Simulation summary

Task: estimate the r²SCAN result for a neutral molybdenum vacancy in hexagonal MoP (μ_Mo at the Mo-rich limit).
Answer: formation energy 2.44 eV

Task: estimate the r²SCAN result for a (010)-oriented surface of monoclinic O16P5V2 [P2/c, no. 13] (terminated by 2 O over 2 O).
Answer: surface energy 1.09 J/m²